At the LAK on r²SCAN geometries level, an In atom (bonded to 6 O; 3.84 Å from the defect) at an O vacancy holding one H (charge +1; as H on metal; the missing O was bonded to 2 In and 1 Zn; nearest metals Zn at 1.8 Å, In at 2.1 Å, In at 2.6 Å, In at 3.7 Å and Zn at 3.8 Å) in amorphous indium zinc oxide with an atomic In:Zn ratio of 2:1 (remark: such values missed their lab check, which had only other elements; a learned potential made the glass; includes a lasting rearrangement of the glass) shows a ¹¹⁵In quadrupole coupling C_Q (eQV_zz/h) of 126 MHz.
At the r²SCAN+rVV10 level, a neutral Al atom on C's site in H/diamond(001)-(2×1) (slab model with a 1.01 nm² lateral cell) shows a Bader charge of the Al atom (in the top atomic layer, without that site's H) of 2.17 e.
According to HSE06 on r²SCAN geometries, an O atom (bonded to 2 In and 1 Ga at 1.81 to 2.18 Å) in amorphous indium gallium oxide with an atomic In:Ga ratio of 2:1 (melt-quench model no. 3, without defects) (remark: such values missed their lab check; a learned potential made the glass) has an electric quadrupole coupling constant C_Q of the O-17 nucleus of 5.52 MHz.
At the harmonic transition-state theory on rev-vdW-DF2 level, the reaction SiH3Cl* → SiH2Cl* + H* on Si-terminated MnP-type RhSi(011) (axes b < a < c) precovered with 4.4 CH2CHCH2 per nm² (slab area 1.58 × 10⁻¹⁴ cm² per cell) (remark: this method missed its lab check on clean surfaces' barriers; an adsorbed state may be short-lived; the layer rearranges into a higher form than its reference, and a lower one may exist; DFT didn't follow the whole path) shows a log10 of the forward rate coefficient in s⁻¹ at 200 °C of 3.3, a log10 of the forward rate coefficient in s⁻¹ at 300 °C of 4.7 and a log10 of the forward rate coefficient in s⁻¹ at 400 °C of 5.7.
According to rev-vdW-DF2, O3 adsorbed on Ir(111) precovered with 1.9 (Cp) per nm² (1.61 nm² cell) (remark: includes a transfer of charge that depends on the cell, and is probably overstated; an adsorbed state may be short-lived; only a state on top of the layer, and a chemisorbed one may have been missed; it may split as it lands; the layer has a lower arrangement that the search missed) has a longest oxygen-oxygen bond length in the adsorbate of 1.34 Å.
According to r²SCAN+rVV10, a shorted thin-film capacitor of wurtzite-structured Zn0.67Mg0.33O(0001) with Ni-terminated NiAl(001) as top and bottom electrodes (8 cation planes thick, ordered alloy with zigzag chains of the rarer cation, CsCl-type NiAl strained to fit the film, abrupt single-domain model, at the interface that the polarization points away from) (remark: not checked against measurements) has an areal density of O(film)–Ni(electrode) contacts of 12.2 per nm², a shortest O(film)–Ni(electrode) distance of 1.89 Å, a mean contact distance between the film's oxygen and the electrode's nickel atoms of 1.96 Å, an areal density of Zn(film)–Ni(electrode) contacts of 7.3 per nm², a shortest Zn(film)–Ni(electrode) distance of 2.63 Å and a mean contact distance between the film's zinc and the electrode's nickel atoms of 2.77 Å.
At the r²SCAN+rVV10 level, the etch step *Zr + *OH + HF(g) + H2O(g) → *Zr-F + H2O(g) + H2O(g) (HF turning OH into H2O, with H2O as the proton's relay) on hydroxylated monoclinic ZrO2(-111) with terminal OH at 2.3, bridging OH at 2.3 and H2O at 2.3 per nm² (simulation box with 1.33 nm² in-plane area) shows a zero-point energy correction to the co-adsorption energy of the two reactant molecules of 0.14 eV and a zero-point contribution to ΔE_rxn from separated reactants to separated products of -0.01 eV.
According to ωB97M(2) with measured sublimation enthalpies and rev-vdW-DF2's formation energy of the solid, the reaction Mo((CH3)3CN)2(N(CH3)2)2(g) + 2 SiH4(g) → MoSi2(s) + 2 CH3C(CH2)CH3(g) + 4 HCN(g) + 9 H2(g) (remark: the same calculation in ωB97M-V missed its lab check) has a ΔHr at 298 K of 4.71 eV.